First-principles data

O4 Sb1 V1 (I41md, No. 109), temperature: 300, grain: 50
functional: Boltzmann equation in PET-OMat, on a structure that the potential relaxed and DFT didn't
remark: without scattering by spins
lattice thermal conductivity along b at 300 K by the Boltzmann equation in a learned potential: 22.08 W/(m K)
lattice thermal conductivity along c at 300 K by the Boltzmann equation in a learned potential: 30.44 W/(m K)
mean lattice thermal conductivity in grains of 50 nm at 300 K by the Boltzmann equation in a learned potential: 10.05 W/(m K)

NiGe5As4 (I-4), temperature: 300
functional: Boltzmann equation in PET-MAD, on a structure that the potential relaxed and DFT didn't
remark: without scattering by electrons; metallic, and in good metals electrons carry most of the heat; the lattice part leaves out scattering by electrons, so may be too high
lattice thermal conductivity along b at 300 K by the Boltzmann equation in a learned potential: 12.60 W/(m K)
lattice thermal conductivity along c at 300 K by the Boltzmann equation in a learned potential: 13.47 W/(m K)

Be1 Cr2 O4 (Fd-3m, No. 227), temperature: 300
functional: Boltzmann equation in PET-OMat, on a structure that the potential relaxed and DFT didn't
remark: without scattering by spins
lattice thermal conductivity along b at 300 K by the Boltzmann equation in a learned potential: 29.55 W/(m K)
lattice thermal conductivity along c at 300 K by the Boltzmann equation in a learned potential: 29.55 W/(m K)

Ga2 Li1 Sb1 Sn1 (R3m, No. 160), temperature: 300
functional: Boltzmann equation in PET-MAD, on a structure that the potential relaxed and DFT didn't
remark: without scattering by electrons
lattice thermal conductivity along b at 300 K by the Boltzmann equation in a learned potential: 8.86 W/(m K)
lattice thermal conductivity along c at 300 K by the Boltzmann equation in a learned potential: 7.23 W/(m K)

As1 Ga1 Ge2 Si4 (C2/m, No. 12), temperature: 300
functional: Boltzmann equation in PET-MAD, on a structure that the potential relaxed and DFT didn't
remark: without scattering by electrons
lattice thermal conductivity along b at 300 K by the Boltzmann equation in a learned potential: 55.03 W/(m K)
lattice thermal conductivity along c at 300 K by the Boltzmann equation in a learned potential: 45.91 W/(m K)

Co1 Cs1 Mn2 O6 (P-31m, No. 162), temperature: 300
functional: Boltzmann equation in PET-OMat, on a structure that the potential relaxed and DFT didn't
remark: without scattering by spins
lattice thermal conductivity along b at 300 K by the Boltzmann equation in a learned potential: 40.66 W/(m K)
lattice thermal conductivity along c at 300 K by the Boltzmann equation in a learned potential: 0.88 W/(m K)

BiMnGaO5 (Pbam), temperature: 300
functional: Boltzmann equation in PET-OMat, on a structure that the potential relaxed and DFT didn't
remark: without scattering by spins
lattice thermal conductivity along b at 300 K by the Boltzmann equation in a learned potential: 2.88 W/(m K)
lattice thermal conductivity along c at 300 K by the Boltzmann equation in a learned potential: 3.32 W/(m K)

Ru1 Sn1 Zn1 (Fdd2, No. 43), temperature: 300
functional: Boltzmann equation in PET-MAD, on a structure that the potential relaxed and DFT didn't
remark: without scattering by electrons
lattice thermal conductivity along b at 300 K by the Boltzmann equation in a learned potential: 5.07 W/(m K)
lattice thermal conductivity along c at 300 K by the Boltzmann equation in a learned potential: 3.37 W/(m K)

Br2 Ni1 O6 (P21, No. 4), temperature: 300
functional: Boltzmann equation in PET-OMat, on a structure that the potential relaxed and DFT didn't
remark: without scattering by spins
lattice thermal conductivity along b at 300 K by the Boltzmann equation in a learned potential: 0.78 W/(m K)
lattice thermal conductivity along c at 300 K by the Boltzmann equation in a learned potential: 1.39 W/(m K)

Ba1 Cr2 O6 V1 (Cmcm, No. 63), temperature: 300
functional: Boltzmann equation in PET-OMat, on a structure that the potential relaxed and DFT didn't
remark: without scattering by spins
lattice thermal conductivity along b at 300 K by the Boltzmann equation in a learned potential: 8.82 W/(m K)
lattice thermal conductivity along c at 300 K by the Boltzmann equation in a learned potential: 3.96 W/(m K)

Ta2VO6 (P42/mnm), temperature: 300, grain: 50
functional: Boltzmann equation in PET-OMat, on a structure that the potential relaxed and DFT didn't
remark: without scattering by spins
lattice thermal conductivity along b at 300 K by the Boltzmann equation in a learned potential: 8.47 W/(m K)
lattice thermal conductivity along c at 300 K by the Boltzmann equation in a learned potential: 6.83 W/(m K)
mean lattice thermal conductivity in grains of 50 nm at 300 K by the Boltzmann equation in a learned potential: 4.50 W/(m K)

Al1 B1 Fe1 O12 P3 (P63, No. 173), temperature: 300
functional: Boltzmann equation in PET-OMat, on a structure that the potential relaxed and DFT didn't
remark: without scattering by spins
lattice thermal conductivity along b at 300 K by the Boltzmann equation in a learned potential: 4.29 W/(m K)
lattice thermal conductivity along c at 300 K by the Boltzmann equation in a learned potential: 6.29 W/(m K)

Cs1 Li1 O12 Si4 V2 (C2/m, No. 12), temperature: 300
functional: Boltzmann equation in PET-OMat, on a structure that the potential relaxed and DFT didn't
remark: without scattering by spins
lattice thermal conductivity along b at 300 K by the Boltzmann equation in a learned potential: 11.18 W/(m K)
lattice thermal conductivity along c at 300 K by the Boltzmann equation in a learned potential: 1.15 W/(m K)

Cr2 F5 (C2/c, No. 15), temperature: 300
functional: Boltzmann equation in PET-OMat, on a structure that the potential relaxed and DFT didn't
remark: without scattering by spins
lattice thermal conductivity along b at 300 K by the Boltzmann equation in a learned potential: 3.49 W/(m K)
lattice thermal conductivity along c at 300 K by the Boltzmann equation in a learned potential: 3.19 W/(m K)

Co1 Cr4 Mg1 O8 (F-43m, No. 216), temperature: 300
functional: Boltzmann equation in PET-OMat, on a structure that the potential relaxed and DFT didn't
remark: without scattering by spins
lattice thermal conductivity along b at 300 K by the Boltzmann equation in a learned potential: 43.41 W/(m K)
lattice thermal conductivity along c at 300 K by the Boltzmann equation in a learned potential: 43.41 W/(m K)

CaCu3Ti4O12 (Im-3), temperature: 300
functional: Boltzmann equation in PET-OMat, on a structure that the potential relaxed and DFT didn't
remark: without scattering by spins
lattice thermal conductivity along b at 300 K by the Boltzmann equation in a learned potential: 3.91 W/(m K)
lattice thermal conductivity along c at 300 K by the Boltzmann equation in a learned potential: 3.91 W/(m K)

C1 Mo1 (I41md, No. 109), temperature: 300
functional: Boltzmann equation in PET-MAD, on a structure that the potential relaxed and DFT didn't
remark: without scattering by electrons; metallic, and in good metals electrons carry most of the heat; the lattice part leaves out scattering by electrons, so may be too high
lattice thermal conductivity along b at 300 K by the Boltzmann equation in a learned potential: 76.81 W/(m K)
lattice thermal conductivity along c at 300 K by the Boltzmann equation in a learned potential: 53.61 W/(m K)

Cu3 O6 W1 (Pa-3, No. 205), temperature: 300
functional: Boltzmann equation in PET-OMat, on a structure that the potential relaxed and DFT didn't
remark: without scattering by spins
lattice thermal conductivity along b at 300 K by the Boltzmann equation in a learned potential: 1.79 W/(m K)
lattice thermal conductivity along c at 300 K by the Boltzmann equation in a learned potential: 1.79 W/(m K)

Pt2VO6 (P42/mnm), temperature: 300
functional: Boltzmann equation in PET-OMat, on a structure that the potential relaxed and DFT didn't
remark: without scattering by spins
lattice thermal conductivity along b at 300 K by the Boltzmann equation in a learned potential: 32.95 W/(m K)
lattice thermal conductivity along c at 300 K by the Boltzmann equation in a learned potential: 39.20 W/(m K)